Relaxed structures from a DFT study of these cases:
- a regular As-As bond with added NH near the interface of Al2O3 on As-terminated GaAs(001)
- a regular As-As bond near the interface of Al2O3 on As-terminated GaAs(001)

They can include metastable forms and reference structures, such as a clean host or a free molecule. Learned potentials proposed many of the starting structures, and made any amorphous part.

A periodic cell (Al56As56Ga48H5NO78), relaxed in r2SCAN:
244
Lattice="11.3358 0 0 0 11.3358 0 -0.0883 -0.3394 31.3893" pbc="T T T"
As 9.633 3.468 0.07
As 3.648 3.518 0.28
As 1.143 6.529 0.28
As 7.557 7.319 0.291
As 0.888 0.406 0.386
As 10.344 10.024 0.55
H 0.083 5.476 0.555
As 4.883 10.156 0.738
As 6.596 0.593 0.911
Ga 8.613 5.302 1.402
Ga 11.202 2.533 1.624
Ga 5.422 2.69 1.743
Ga 2.745 5.283 1.696
Ga 0.076 8.087 1.811
Ga 5.941 8.196 1.88
Ga 2.796 11.035 1.881
Ga 8.617 10.955 2.078
As 7.12 3.985 2.998
As 4.291 6.749 3.045
As 9.89 6.695 3.121
As 1.365 3.862 3.157
As 1.494 9.496 3.245
As 4.177 1.179 3.277
As 9.989 1.171 3.293
As 7.198 9.552 3.452
Ga 5.713 5.345 4.493
Ga 8.475 2.595 4.569
Ga -0.004 5.317 4.556
Ga 2.935 8.092 4.608
Ga 0.07 10.989 4.627
Ga 2.78 2.565 4.678
Ga 8.615 8.064 4.715
Ga 5.668 11.061 4.656
As 7.125 1.138 6.017
As 9.926 3.943 6.022
As 4.302 3.967 5.992
As 1.472 6.7 5.992
As 7.102 6.697 6.038
As 4.288 9.578 6.026
As 10.021 9.559 6.05
As 1.451 1.071 6.069
Ga 0.02 2.505 7.431
Ga 5.71 2.55 7.426
Ga 2.898 5.345 7.445
Ga 0.117 8.148 7.438
Ga 5.731 8.18 7.429
Ga 8.569 11.014 7.405
Ga 8.539 5.329 7.468
Ga 2.894 10.999 7.466
As 4.33 1.105 8.844
As 1.472 3.909 8.838
As 9.998 6.755 8.836
As 7.164 9.597 8.83
As 9.975 1.077 8.851
As 7.135 3.918 8.879
As 4.319 6.776 8.854
As 1.507 9.56 8.877
Ga 8.595 8.18 10.244
Ga 2.907 2.513 10.262
Ga 8.571 2.496 10.268
Ga 0.065 5.33 10.257
Ga 5.749 5.383 10.27
Ga 2.941 8.18 10.311
Ga 0.066 10.977 10.253
Ga 5.778 11.044 10.25
As 1.502 1.049 11.64
As 7.204 1.083 11.711
As 9.96 3.938 11.676
As 4.336 3.966 11.655
As 1.495 6.734 11.674
As 7.215 6.766 11.691
As 4.406 9.619 11.68
As 9.98 9.579 11.693
Ga 0.048 2.464 12.993
Ga 5.816 2.6 13.041
Ga 2.92 5.347 13.11
Ga 0.047 8.118 13.072
Ga 5.881 8.251 13.096
Ga 2.976 11.029 13.075
Ga 8.572 5.336 13.177
Ga 8.608 10.988 13.168
As 4.403 1.212 14.399
As 1.481 3.808 14.388
As 4.432 6.846 14.429
As 1.51 9.543 14.393
As 10.013 1.129 14.518
As 7.146 3.939 14.622
As 10.048 6.705 14.596
As 7.252 9.583 14.685
Ga 0.31 -0.169 15.773
Ga 2.981 8.217 15.84
Ga 5.796 -0.132 15.869
Ga 2.963 2.549 15.884
Ga 0.039 5.067 15.894
Ga 8.626 2.518 16.045
Ga 5.609 5.362 15.976
Ga 8.777 8.152 16.139
As 2.081 6.113 16.942
As 3.841 10.27 17.088
As 2.02 0.734 17.294
As 10.508 9.633 17.302
As 3.828 4.377 17.362
As 7.151 1.098 17.49
As 10.21 3.654 17.48
As 7.121 6.732 17.506
H 1.493 9.322 17.549
H 6.113 2.207 17.655
N 0.741 8.963 18.126
H 1.683 6.382 18.359
Al 8.712 5.201 18.604
Al 9.835 9.93 19.543
Al 4.152 10.297 19.483
Al 6.304 7.415 19.707
O 9.682 6.096 19.758
O 4.961 8.743 19.977
Al 0.994 9.023 20.025
O 5.259 0.317 20.097
O 8.16 4.284 20.126
O 10.559 8.4 20.078
O 8.178 10.137 20.065
O 2.491 10.377 20.13
O 2.134 7.429 20.205
O 2.649 1.973 20.297
Al 7.127 0.134 20.42
O 5.414 3.255 20.442
O 5.04 6.267 20.419
O 11.218 10.743 20.433
Al 1.402 0.536 20.507
O 8.166 1.576 20.61
Al 4.364 1.811 20.598
O 0.2 1.961 20.663
O 0.289 4.613 20.659
Al 3.831 7.559 20.66
Al 7.183 3.068 20.835
O 2.78 4.662 20.825
Al 1.479 5.889 20.823
O 7.605 7.734 20.844
Al 1.472 3.256 20.972
Al 9.829 4.74 20.97
Al 9.43 7.401 20.99
Al 4.529 4.716 21.148
Al 9.923 1.637 21.321
Al 7.726 9.2 21.947
O 0.959 9.052 21.974
O 9.623 3.25 22.099
O 9.623 6.029 22.222
O 9.44 8.916 22.247
O 7.112 10.902 22.188
O 1.717 0.607 22.338
Al 10.85 10.082 22.336
O 4.344 1.692 22.367
O 3.667 7.727 22.398
O 10.046 0.382 22.536
O 1.248 6.371 22.529
O 6.945 2.91 22.616
O 1.431 3.445 22.921
O 4.795 4.552 22.866
Al 1.95 7.981 22.908
O 4.098 10.234 22.981
Al 3.357 0.38 23.053
O 6.575 8.492 23.215
Al 4.829 8.762 23.286
Al 5.388 2.601 23.471
Al 8.503 3.047 23.451
Al 1.307 1.805 23.609
Al 1.256 5.069 23.725
Al 7.452 0.219 23.815
Al 9.462 5.916 23.947
O 11.144 10.292 24.159
O 8.578 1.541 24.276
O 5.947 0.941 24.4
O 8.429 4.487 24.411
Al 9.998 0.381 24.517
O 2.708 1.134 24.528
O 8.667 7.366 24.499
O 11.248 1.778 24.623
Al 4.54 5.058 24.608
O 2.704 5.575 24.619
O 1.985 8.489 24.601
O 8.589 10.408 24.608
O 11.038 5.355 24.672
Al 6.65 7.649 24.863
O 4.88 3.32 24.964
O 4.822 8.19 24.954
O 6.225 5.915 25.06
Al 9.048 8.871 25.354
Al 0.711 9.493 25.376
Al 3.39 8.994 25.799
Al 7.444 4.88 25.874
Al 5.554 0.349 26.029
O 4.198 10.571 25.977
Al 2.806 0.523 26.206
O 7.492 8.515 26.287
O 10.671 8.729 26.295
Al -0.075 1.96 26.401
Al 2.676 6.013 26.397
O 1.858 10.31 26.374
O 10.264 0.484 26.521
O 4.102 5.035 26.52
Al 10.772 5.095 26.496
O 8.95 5.601 26.64
Al 4.675 3.376 26.742
O 1.651 1.843 26.836
O 6.944 0.05 26.948
O 4.409 1.502 26.858
O 10.571 3.444 26.989
O 6.503 3.81 26.983
O 1.08 5.593 26.984
O 3.077 7.676 26.966
Al 7.662 8.384 28.007
Al 11.072 8.668 28.112
Al 10.29 0.291 28.291
O 3.717 3.14 28.436
Al 8.795 5.638 28.42
O 7.377 6.715 28.497
Al 1.676 2.338 28.578
O 9.36 8.584 28.629
Al 6.905 0.122 28.665
O 10.508 5.489 28.711
O 0.991 7.605 28.703
O 0.163 10.321 28.673
Al 4.405 1.385 28.763
O 11.16 1.75 28.755
Al 6.769 3.554 28.753
Al 2.914 7.696 28.765
O 8.437 4.003 28.906
Al 1.004 5.722 28.917
O 5.103 -0.252 29.006
O 6.197 1.914 29.014
O 8.764 -0.017 29.133
O 2.624 0.872 29.072
Al 10.509 3.518 29.091
O 2.87 5.885 29.073
O 1.033 3.876 29.162
O 7.057 9.513 29.245
O 4.805 7.767 29.295
O 5.625 4.848 29.414
O 2.916 9.412 29.388
Al 3.866 4.482 29.634
Al 1.72 10.725 29.563
Al 4.741 9.526 29.738
Al 6.072 6.555 29.752
Al 8.757 9.694 29.984
H 6.886 0.411 30.844

A periodic cell (Al56As56Ga48H5NO78), relaxed in r2SCAN:
244
Lattice="11.3358 0 0 0 11.3358 0 -0.0883 -0.3394 31.3893" pbc="T T T"
As 9.63 3.466 0.07
As 3.646 3.524 0.276
As 1.141 6.533 0.279
As 7.549 7.313 0.3
As 0.883 0.403 0.387
H 0.079 5.478 0.538
As 10.337 10.023 0.552
As 4.873 10.154 0.737
As 6.585 0.59 0.914
Ga 8.599 5.295 1.409
Ga 11.188 2.53 1.635
Ga 2.733 5.281 1.7
Ga 5.409 2.686 1.751
Ga 0.064 8.08 1.818
Ga 5.925 8.189 1.884
Ga 2.783 11.028 1.889
Ga 8.603 10.95 2.082
As 7.104 3.979 3.009
As 4.272 6.746 3.056
As 9.874 6.689 3.128
As 1.351 3.86 3.163
As 4.16 1.175 3.284
As 9.971 1.167 3.302
As 1.475 9.492 3.256
As 7.18 9.547 3.456
Ga 5.692 5.339 4.506
Ga 8.453 2.586 4.584
Ga 11.313 5.31 4.568
Ga 2.91 8.084 4.625
Ga 0.046 10.984 4.64
Ga 2.759 2.559 4.688
Ga 8.592 8.057 4.724
Ga 5.648 11.052 4.666
As 7.099 1.13 6.034
As 9.903 3.938 6.035
As 4.277 3.96 6.007
As 1.444 6.692 6.011
As 4.264 9.573 6.04
As 1.425 1.069 6.081
As 7.078 6.693 6.051
As 9.992 9.554 6.063
Ga 5.678 2.538 7.444
Ga 5.699 8.17 7.448
Ga 8.537 11.003 7.427
Ga -0.008 2.501 7.45
Ga 2.87 5.334 7.468
Ga 8.511 5.322 7.483
Ga 0.08 8.14 7.457
Ga 2.863 10.994 7.48
As 4.292 1.097 8.866
As 9.946 1.069 8.869
As 1.44 3.901 8.867
As 7.102 3.911 8.891
As 4.284 6.772 8.876
As 9.956 6.754 8.861
As 1.474 9.554 8.889
As 7.126 9.588 8.855
Ga 2.869 2.497 10.299
Ga 8.535 2.488 10.281
Ga 0.037 5.341 10.278
Ga 5.712 5.368 10.289
Ga 2.9 8.178 10.336
Ga 8.539 8.165 10.282
Ga 0.033 10.964 10.272
Ga 5.727 11.025 10.278
As 1.471 1.011 11.681
As 7.159 1.074 11.721
As 9.926 3.937 11.68
As 4.287 3.969 11.678
As 1.466 6.734 11.707
As 7.146 6.757 11.731
As 4.37 9.594 11.722
As 9.945 9.565 11.712
Ga 0.013 2.462 12.99
Ga 5.773 2.601 13.044
Ga 0.022 8.125 13.107
Ga 2.948 10.985 13.14
Ga 8.519 5.318 13.181
Ga 2.947 5.41 13.168
Ga 5.737 8.145 13.189
Ga 8.556 10.971 13.168
As 4.371 1.212 14.421
As 1.461 3.822 14.359
As 9.922 1.168 14.498
As 1.442 9.54 14.492
As 7.073 3.954 14.636
As 10.012 6.686 14.598
As 4.18 6.98 14.618
As 7.198 9.555 14.681
Ga 0.243 -0.078 15.729
Ga 5.767 -0.153 15.867
Ga 2.941 2.599 15.873
Ga -0.008 5.017 15.866
Ga 5.509 5.434 15.907
Ga 8.548 2.533 16.047
Ga 8.706 8.11 16.113
Ga 2.277 8.455 16.571
As 1.986 6.007 17.078
As 3.794 10.368 17.137
As 10.446 9.658 17.23
As 1.946 0.84 17.303
As 3.84 4.367 17.395
As 7.112 1.079 17.503
As 10.175 3.617 17.471
As 7.102 6.706 17.498
H 6.06 2.171 17.694
H 1.262 10.087 17.921
N 0.895 9.13 18.007
H 1.391 5.941 18.482
Al 8.711 5.193 18.592
Al 9.888 9.905 19.515
Al 4.193 10.33 19.499
O 9.705 6.092 19.727
Al 6.337 7.429 19.694
O 10.648 8.367 20.015
O 4.999 8.764 19.967
Al 1.057 9.032 20.044
O 8.24 10.149 20.039
O 5.298 0.335 20.121
O 8.176 4.297 20.131
O 2.519 10.382 20.131
O 2.174 7.457 20.165
O 2.681 1.981 20.293
Al 7.175 0.141 20.39
O 5.441 3.271 20.44
O 5.071 6.284 20.41
O -0.056 10.717 20.387
Al 1.433 0.553 20.491
O 8.198 1.59 20.601
Al 4.396 1.827 20.601
O 0.313 4.614 20.648
Al 3.867 7.578 20.644
O 0.227 1.963 20.652
Al 7.205 3.075 20.833
O 2.808 4.673 20.805
Al 1.508 5.9 20.761
O 7.651 7.747 20.818
Al 1.5 3.265 20.963
Al 9.853 4.745 20.951
Al 9.48 7.404 20.952
Al 4.556 4.733 21.14
Al 9.948 1.652 21.311
Al 7.771 9.2 21.931
O 0.998 9.053 21.97
O 9.652 3.26 22.092
O 9.655 6.041 22.197
O 9.497 8.919 22.19
O 7.16 10.9 22.165
O 1.742 0.607 22.326
Al 10.895 10.09 22.328
O 4.363 1.709 22.368
O 3.698 7.739 22.381
O 10.09 0.381 22.507
O 1.284 6.374 22.484
O 6.971 2.916 22.613
O 1.459 3.447 22.904
O 4.82 4.569 22.858
Al 1.985 7.972 22.901
Al 3.383 0.386 23.043
O 4.138 10.248 22.956
O 6.61 8.497 23.197
Al 4.863 8.774 23.268
Al 8.531 3.054 23.443
Al 5.416 2.605 23.467
Al 1.333 1.808 23.595
Al 1.282 5.079 23.691
Al 7.479 0.219 23.795
Al 9.488 5.926 23.921
O 11.173 10.293 24.147
O 8.61 1.538 24.25
O 5.978 0.944 24.387
O 8.457 4.498 24.399
Al 10.027 0.382 24.504
O 2.729 1.135 24.518
O 8.699 7.379 24.477
O -0.062 1.779 24.608
Al 4.562 5.066 24.598
O 11.066 5.368 24.643
O 2.722 5.589 24.599
O 2.012 8.49 24.59
O 8.619 10.405 24.586
Al 6.676 7.655 24.849
O 4.851 8.201 24.936
O 4.904 3.327 24.955
O 6.251 5.924 25.051
Al 9.074 8.875 25.35
Al 0.737 9.493 25.367
Al 3.417 8.998 25.788
Al 7.47 4.889 25.865
Al 5.577 0.354 26.018
O 4.222 10.576 25.959
Al 2.827 0.527 26.196
O 7.519 8.515 26.277
O 10.695 8.735 26.285
Al -0.054 1.966 26.387
Al 2.69 6.019 26.381
O 1.883 10.312 26.364
O 10.285 0.488 26.505
O 4.116 5.041 26.503
Al 10.794 5.099 26.467
O 8.976 5.614 26.629
Al 4.694 3.383 26.734
O 4.429 1.506 26.847
O 1.671 1.844 26.826
O 6.964 0.051 26.938
O 10.591 3.452 26.959
O 6.523 3.82 26.972
O 1.094 5.602 26.971
O 3.099 7.68 26.953
Al 7.68 8.388 28.001
Al 11.091 8.675 28.104
Al 10.306 0.3 28.277
O 3.737 3.145 28.426
Al 8.817 5.643 28.411
O 7.398 6.719 28.494
Al 1.689 2.342 28.57
O 9.38 8.592 28.619
Al 6.92 0.126 28.656
O 11.17 1.762 28.739
Al 6.787 3.559 28.744
O 10.525 5.491 28.719
O 1.009 7.61 28.691
O 0.179 10.33 28.663
Al 4.421 1.39 28.755
Al 2.931 7.7 28.755
O 8.458 4.005 28.89
Al 1.019 5.727 28.91
O 5.117 -0.249 28.997
O 6.214 1.918 29.002
O 8.781 -0.006 29.121
O 2.637 0.878 29.068
Al 10.521 3.528 29.097
O 2.885 5.89 29.066
O 1.048 3.881 29.154
O 7.078 9.52 29.236
O 4.821 7.775 29.284
O 5.64 4.851 29.403
O 2.926 9.417 29.378
Al 3.88 4.485 29.63
Al 1.732 10.731 29.564
Al 6.085 6.559 29.747
Al 4.747 9.532 29.735
Al 8.776 9.707 29.972
H 6.877 0.41 30.847

A periodic cell (Al56As56Ga48H5NO78, charge -1, net moment 1 μB), relaxed in r2SCAN:
244
Lattice="11.3358 0 0 0 11.3358 0 -0.0883 -0.3394 31.3893" pbc="T T T"
As 9.626 3.468 0.071
As 3.642 3.535 0.272
As 1.136 6.54 0.278
As 7.537 7.305 0.308
As 0.875 0.4 0.386
H 0.07 5.484 0.519
As 10.326 10.022 0.554
As 4.86 10.15 0.736
As 6.57 0.589 0.917
Ga 8.582 5.287 1.413
Ga 11.173 2.525 1.64
Ga 2.717 5.279 1.702
Ga 5.389 2.684 1.756
Ga 0.048 8.074 1.822
Ga 5.906 8.181 1.882
Ga 2.765 11.021 1.892
Ga 8.584 10.945 2.082
As 7.084 3.974 3.014
As 4.251 6.743 3.059
As 9.852 6.685 3.131
As 1.332 3.857 3.164
As 4.138 1.17 3.286
As 9.948 1.163 3.303
As 1.454 9.489 3.261
As 7.156 9.541 3.454
Ga 5.666 5.333 4.512
Ga 8.428 2.578 4.59
Ga 11.289 5.303 4.572
Ga 2.885 8.076 4.631
Ga 0.018 10.979 4.647
Ga 2.731 2.551 4.693
Ga 8.563 8.052 4.727
Ga 5.622 11.044 4.67
As 7.07 1.122 6.035
As 9.875 3.933 6.038
As 4.246 3.955 6.008
As 1.416 6.686 6.014
As 4.235 9.566 6.043
As 1.393 1.065 6.086
As 7.047 6.689 6.054
As 9.956 9.552 6.064
Ga 5.644 2.528 7.447
Ga 8.501 10.997 7.443
Ga 11.294 2.494 7.464
Ga 2.837 5.324 7.477
Ga 8.48 5.316 7.489
Ga 0.04 8.134 7.455
Ga 5.665 8.162 7.462
Ga 2.827 10.983 7.486
As 4.256 1.086 8.862
As 9.904 1.069 8.882
As 1.405 3.894 8.876
As 7.065 3.904 8.886
As 9.924 6.749 8.86
As 4.242 6.766 8.884
As 1.42 9.551 8.885
As 7.091 9.58 8.867
Ga 2.833 2.478 10.305
Ga 8.487 2.49 10.299
Ga -0.001 5.339 10.291
Ga 5.676 5.355 10.293
Ga 2.829 8.165 10.335
Ga 8.513 8.157 10.297
Ga -0.01 10.96 10.293
Ga 5.678 11.013 10.291
As 1.429 1.01 11.694
As 7.108 1.069 11.726
As 9.882 3.947 11.688
As 4.249 3.951 11.672
As 1.417 6.722 11.731
As 7.113 6.743 11.723
As 4.277 9.59 11.703
As 9.911 9.559 11.734
Ga -0.032 2.472 12.999
Ga 5.72 2.591 13.061
Ga 5.633 8.111 13.124
Ga 8.491 5.331 13.215
Ga 2.911 5.375 13.18
Ga -0.021 8.117 13.156
Ga 2.876 10.968 13.179
Ga 8.506 10.972 13.184
As 4.29 1.224 14.436
As 1.406 3.819 14.388
As 9.919 1.15 14.493
As 7.055 3.926 14.639
As 4.146 6.936 14.599
As 1.412 9.502 14.557
As 7.031 9.546 14.575
As 9.943 6.729 14.66
Ga 5.703 -0.147 15.849
Ga 0.164 11.162 15.809
Ga 2.835 2.55 15.937
Ga -0.007 5.072 15.916
Ga 5.47 5.386 15.894
Ga 8.546 2.504 16.045
Ga 8.49 8.194 16.063
Ga 2.187 8.592 16.756
As 2.044 6.033 17.09
As 9.805 9.972 17.085
As 3.769 10.413 17.178
As 1.846 0.772 17.377
As 3.827 4.312 17.39
As 7.106 1.038 17.487
As 10.154 3.623 17.472
As 7.051 6.688 17.488
H 6.045 2.132 17.695
H 0.312 8.128 18.093
N 0.959 8.913 18.165
H 1.452 5.91 18.502
Al 8.708 5.216 18.582
Al 9.98 9.881 19.433
Al 4.24 10.333 19.516
O 9.722 6.109 19.709
Al 6.373 7.427 19.697
O 5.049 8.768 19.989
O 5.347 0.338 20.124
O 8.186 4.322 20.132
O 10.686 8.381 20.07
Al 1.15 9.069 20.054
O 8.345 10.148 20.112
O 2.25 7.455 20.235
O 2.592 10.409 20.18
O 2.72 2 20.276
Al 7.236 0.138 20.359
Al 1.467 0.57 20.43
O 5.473 3.27 20.435
O 5.122 6.279 20.434
O -0.013 10.731 20.369
O 8.236 1.603 20.572
Al 4.432 1.825 20.588
O 0.258 1.982 20.628
O 0.346 4.63 20.642
Al 3.932 7.577 20.68
Al 7.236 3.077 20.819
O 2.841 4.672 20.814
Al 1.55 5.91 20.759
O 7.686 7.753 20.818
Al 1.533 3.274 20.946
Al 9.882 4.752 20.924
Al 9.509 7.413 20.96
Al 4.588 4.726 21.135
Al 9.984 1.65 21.279
Al 7.831 9.236 21.899
O 1.053 9.081 21.98
O 9.681 3.261 22.069
O 9.683 6.034 22.185
O 9.532 8.903 22.247
O 7.181 10.923 22.157
O 1.761 0.632 22.296
Al 10.924 10.09 22.293
O 4.388 1.708 22.359
O 3.76 7.74 22.416
O 10.118 0.389 22.49
O 1.313 6.383 22.489
O 6.998 2.913 22.601
O 1.482 3.457 22.896
O 4.849 4.556 22.856
Al 2.031 7.979 22.889
Al 3.389 0.392 23.017
O 4.154 10.257 23.004
O 6.659 8.522 23.197
Al 4.915 8.795 23.279
Al 8.562 3.055 23.419
Al 5.438 2.613 23.454
Al 1.35 1.815 23.57
Al 1.308 5.083 23.679
Al 7.501 0.229 23.784
Al 9.514 5.923 23.904
O 11.204 10.308 24.131
O 8.637 1.545 24.238
O 6.005 0.954 24.389
O 8.486 4.493 24.389
Al 10.053 0.387 24.468
O 2.74 1.138 24.504
O 8.721 7.362 24.484
O -0.042 1.791 24.59
Al 4.587 5.066 24.59
O 11.09 5.365 24.636
O 2.748 5.583 24.597
O 2.045 8.488 24.588
O 8.645 10.42 24.582
Al 6.718 7.657 24.836
O 4.898 8.213 24.948
O 4.927 3.328 24.952
O 6.277 5.924 25.043
Al 9.105 8.881 25.32
Al 0.766 9.499 25.343
Al 3.448 8.997 25.775
Al 7.495 4.885 25.85
Al 5.595 0.359 26.009
O 4.239 10.581 25.971
Al 2.841 0.528 26.18
O 7.556 8.524 26.267
O 10.723 8.741 26.266
Al -0.032 1.973 26.36
Al 10.816 5.095 26.449
Al 2.709 6.021 26.371
O 1.896 10.318 26.358
O 10.309 0.505 26.503
O 4.137 5.045 26.504
O 9 5.604 26.628
Al 4.715 3.386 26.727
O 4.445 1.512 26.842
O 1.685 1.844 26.827
O 6.976 0.057 26.938
O 3.12 7.682 26.946
O 10.621 3.452 26.959
O 6.546 3.823 26.966
O 1.11 5.606 26.968
Al 7.71 8.397 27.988
Al 11.116 8.689 28.08
Al 10.327 0.319 28.27
O 3.757 3.15 28.424
Al 8.837 5.643 28.406
O 7.424 6.73 28.493
Al 1.696 2.343 28.569
O 9.408 8.604 28.607
Al 6.936 0.13 28.653
Al 4.434 1.393 28.745
Al 6.803 3.564 28.738
O 10.54 5.491 28.735
O 1.024 7.617 28.679
Al 2.944 7.707 28.743
O 0.194 10.341 28.658
O 11.19 1.77 28.766
O 8.472 4.008 28.89
Al 1.033 5.734 28.902
O 5.133 -0.244 29
O 6.228 1.923 29
O 8.801 0.011 29.115
O 2.652 0.885 29.074
Al 10.543 3.535 29.107
O 2.899 5.899 29.068
O 1.07 3.889 29.155
O 7.109 9.528 29.227
O 4.836 7.786 29.275
O 5.655 4.859 29.394
O 2.934 9.423 29.372
Al 3.894 4.491 29.624
Al 1.742 10.739 29.561
Al 6.101 6.567 29.735
Al 4.748 9.539 29.733
Al 8.805 9.724 29.952
H 6.864 0.409 30.851

A periodic cell (Al56As56Ga48H5NO78, charge -2), relaxed in r2SCAN:
244
Lattice="11.3358 0 0 0 11.3358 0 -0.0883 -0.3394 31.3893" pbc="T T T"
As 9.62 3.486 0.046
As 3.623 3.561 0.261
As 1.116 6.563 0.263
As 7.513 7.307 0.314
As 0.855 0.408 0.372
H 0.044 5.505 0.475
As 10.303 10.031 0.553
As 4.83 10.158 0.728
As 6.536 0.598 0.917
Ga 8.551 5.286 1.4
Ga 11.138 2.529 1.63
Ga 2.678 5.291 1.692
Ga 5.348 2.69 1.752
Ga 0.012 8.076 1.814
Ga 5.867 8.182 1.871
Ga 2.727 11.025 1.884
Ga 8.545 10.948 2.074
As 7.039 3.982 3.005
As 9.807 6.69 3.12
As 4.202 6.755 3.052
As 1.286 3.867 3.152
As 4.09 1.177 3.279
As 9.901 1.172 3.292
As 1.407 9.497 3.254
As 7.109 9.547 3.445
Ga 5.61 5.339 4.502
Ga 8.372 2.581 4.582
Ga 11.234 5.306 4.564
Ga 2.83 8.083 4.626
Ga 11.297 10.983 4.638
Ga 2.673 2.554 4.683
Ga 8.508 8.053 4.718
Ga 5.567 11.046 4.664
As 7.006 1.131 6.027
As 9.81 3.939 6.03
As 4.18 3.965 5.996
As 1.35 6.697 6.002
As 6.983 6.696 6.043
As 4.172 9.575 6.039
As 1.328 1.073 6.076
As 9.889 9.562 6.053
Ga 5.57 2.535 7.439
Ga 11.301 8.141 7.446
Ga 8.427 11.002 7.439
Ga 11.217 2.492 7.458
Ga 2.758 5.328 7.467
Ga 8.401 5.315 7.483
Ga 5.594 8.163 7.457
Ga 2.755 10.99 7.481
As 9.839 6.756 8.844
As 4.176 1.101 8.853
As 9.82 1.076 8.878
As 1.319 3.901 8.86
As 6.981 3.908 8.883
As 4.162 6.766 8.872
As 1.335 9.563 8.871
As 7.007 9.588 8.859
Ga 2.743 2.492 10.299
Ga 8.389 2.486 10.309
Ga 5.576 5.347 10.296
Ga 11.226 5.327 10.28
Ga 2.738 8.166 10.313
Ga 8.428 8.162 10.287
Ga 5.593 11.027 10.29
Ga 11.238 10.968 10.293
As 1.322 1.048 11.676
As 7.004 1.076 11.738
As 4.161 3.94 11.691
As 9.766 3.957 11.692
As 1.317 6.718 11.691
As 7.01 6.75 11.704
As 4.143 9.628 11.676
As 9.808 9.569 11.723
Ga 11.21 2.506 13.017
Ga 5.593 8.23 13.05
Ga 5.571 2.531 13.131
Ga 11.208 8.094 13.11
Ga 2.714 5.301 13.157
Ga 8.362 5.335 13.233
Ga 2.768 11.037 13.178
Ga 8.402 10.983 13.2
As 9.856 1.134 14.49
As 4.116 1.235 14.544
As 1.336 3.758 14.456
As 4.222 6.802 14.459
As 1.298 9.508 14.479
As 9.829 6.735 14.635
As 6.936 9.543 14.579
As 6.932 3.904 14.663
Ga 11.177 5.049 15.861
Ga 2.794 8.163 15.907
Ga 11.182 10.917 15.871
Ga 5.556 11.151 15.883
Ga 5.38 5.31 16.041
Ga 8.445 2.459 16.053
Ga 8.425 8.206 16.088
Ga 2.504 2.342 16.264
As 1.833 6.104 16.993
As 9.271 10.173 17.117
As 3.705 10.105 17.191
As 6.974 1.041 17.499
As 10.072 3.595 17.451
As 3.599 4.406 17.453
As 7 6.67 17.488
As 1.51 0.056 17.684
H 5.877 2.14 17.695
H 0.835 8.908 17.7
H 1.323 6.432 18.382
N 0.884 9.615 18.43
Al 8.672 5.211 18.574
Al 10.324 9.784 19.235
Al 4.306 10.264 19.537
O 9.712 6.107 19.671
Al 6.437 7.396 19.725
O 5.393 0.292 20.068
O 8.18 4.328 20.136
O 10.894 8.282 20.092
O 5.135 8.733 20.052
O 8.533 10.127 20.119
Al 7.365 0.099 20.23
O 2.319 7.48 20.211
Al 1.274 9.111 20.207
O 2.76 2.018 20.253
Al 1.51 0.582 20.429
O 5.494 3.228 20.41
O 2.744 10.431 20.352
O 8.302 1.598 20.518
O 5.184 6.243 20.458
O 0.035 10.733 20.529
Al 4.47 1.765 20.553
O 0.295 2.002 20.608
O 0.378 4.661 20.599
Al 3.999 7.538 20.698
Al 7.263 3.038 20.786
O 2.86 4.705 20.812
Al 1.567 5.95 20.76
O 7.766 7.746 20.806
Al 1.564 3.295 20.91
Al 9.9 4.751 20.886
Al 9.597 7.424 20.931
Al 4.614 4.684 21.103
Al 10.027 1.627 21.253
Al 7.943 9.275 21.81
O 9.714 3.256 22.035
O 1.138 9.098 22.073
O 7.232 10.934 22.094
O 9.747 6.03 22.155
O 9.617 8.886 22.246
O 1.776 0.671 22.302
O 4.43 1.649 22.33
Al 10.965 10.121 22.291
O 3.819 7.723 22.432
O 10.125 0.421 22.528
O 1.355 6.406 22.489
O 7.03 2.877 22.571
O 4.869 4.502 22.829
O 1.51 3.477 22.879
Al 2.105 7.974 22.942
Al 3.391 0.372 23.002
O 6.723 8.544 23.169
O 4.11 10.22 23.156
Al 4.984 8.801 23.268
Al 5.466 2.58 23.423
Al 8.596 3.047 23.383
Al 1.382 1.844 23.57
Al 7.543 0.23 23.725
Al 1.343 5.091 23.659
Al 9.555 5.921 23.866
O 11.239 10.335 24.142
O 8.649 1.564 24.253
O 6.039 0.926 24.364
O 8.525 4.491 24.352
Al 10.077 0.413 24.457
O 2.777 1.158 24.5
O 8.761 7.353 24.466
O -0.01 1.823 24.593
Al 4.629 5.046 24.554
O 11.126 5.368 24.622
O 2.792 5.588 24.571
O 2.084 8.465 24.638
O 8.677 10.433 24.564
Al 6.78 7.653 24.795
O 4.984 3.314 24.931
O 4.968 8.207 24.94
O 6.313 5.915 25.002
Al 9.148 8.89 25.276
Al 0.806 9.516 25.34
Al 7.53 4.876 25.81
Al 3.52 8.99 25.755
Al 5.633 0.351 25.988
O 4.27 10.578 26.016
Al 2.871 0.535 26.169
O 7.607 8.524 26.24
O 10.755 8.746 26.25
Al 2.752 6.03 26.342
Al 0.004 1.988 26.357
Al 10.849 5.106 26.428
O 1.907 10.352 26.364
O 10.332 0.532 26.507
O 4.166 5.032 26.48
O 9.025 5.599 26.602
Al 4.754 3.382 26.701
O 4.485 1.518 26.831
O 1.721 1.863 26.827
O 7.005 0.061 26.937
O 6.581 3.83 26.949
O 1.15 5.615 26.946
O 3.179 7.681 26.938
O 10.659 3.468 26.971
Al 7.745 8.413 27.96
Al 11.143 8.703 28.056
Al 10.353 0.34 28.266
O 3.779 3.153 28.418
Al 8.861 5.655 28.375
O 7.455 6.748 28.484
Al 6.962 0.141 28.646
Al 1.736 2.362 28.566
O 9.439 8.617 28.594
Al 4.463 1.401 28.728
Al 6.83 3.576 28.719
O 10.566 5.513 28.707
O 1.054 7.63 28.653
Al 2.971 7.717 28.725
O 0.209 10.352 28.655
O 11.224 1.782 28.774
O 8.498 4.024 28.873
Al 1.06 5.749 28.873
O 5.161 -0.232 29.007
O 6.254 1.937 28.992
O 8.826 0.033 29.113
O 2.68 0.895 29.077
Al 10.571 3.55 29.071
O 1.095 3.909 29.143
O 2.923 5.913 29.067
O 7.142 9.538 29.21
O 4.859 7.803 29.265
O 5.678 4.87 29.376
O 2.948 9.434 29.36
Al 1.758 10.753 29.546
Al 3.918 4.501 29.61
Al 6.123 6.582 29.714
Al 4.756 9.553 29.724
Al 8.832 9.74 29.926
H 6.835 0.422 30.853
